Calculated properties

Within DFT (r2SCAN), cubic ordered Mg0.25Zn0.75Se (210) (P-43m, No. 215) is found to have a surface energy γ of 0.6 J/m2.
Within DFT (r2SCAN), tetragonal FeCo4 (310) (I4/m, No. 87) is found to have a surface energy γ of 2.5 J/m2.
Within DFT (r2SCAN), orthorhombic ZrCoSi (101) (Pnma, No. 62) is found to have a surface energy γ of 1.9 J/m2.
The (101) surface of Ag2MgGeO4 (Pc) was studied in DFT (r2SCAN) (remark: may be polar), where its surface energy γ equals 0.9 J/m2.
Within r²SCAN+rVV10, rhombohedral Li3ZnF6 (10-17) (R3, No. 146) is found to have a surface energy γ of 0.5 J/m2.
The (10-16) surface of Na7Cd2 (P-3m1) was studied in r²SCAN+rVV10, where its surface energy γ equals 0.4 J/m2.
monoclinic MgZn2Se3 (010) (Cc, No. 9) was studied in r²SCAN+rVV10, where its surface energy γ equals 0.6 J/m2.
Within r²SCAN+rVV10, the (110) surface of ZnSnSbAs (Cc) (remark: may be polar) is found to have a surface energy γ of 0.7 J/m2.
Within DFT (r2SCAN), tetragonal Ag2CdGeS4 (112) (I-4, No. 82) is found to have a surface energy γ of 0.5 J/m2.
rhombohedral NaCa3RuO6 (01-12) (R-3c, No. 167) was studied in DFT (r2SCAN), where its surface energy γ equals 1.2 J/m2.
Within DFT (r2SCAN), cubic Sc3Zn3N (110) (Fd-3m, No. 227) is found to have a surface energy γ of 1.7 J/m2.
Within DFT (r2SCAN), the (110) surface of zinc-blende AlAs (F-43m) is found to have a surface energy γ of 0.9 J/m2.
Within DFT (r2SCAN), the (101) surface of Mg5NiPt6 (Immm) is found to have a surface energy γ of 1.8 J/m2.
The (11-22) surface of Nb2Mn3Al (P63/mmc) was studied in DFT (r2SCAN), where its surface energy γ equals 2.3 J/m2.
Within DFT (r2SCAN), rhombohedral Ba3Er4O9 (01-12) (R32, No. 155) is found to have a surface energy γ of 0.9 J/m2.
chalcopyrite CdGeAs2 (103) was studied in r²SCAN+rVV10, where its surface energy γ equals 0.8 J/m2.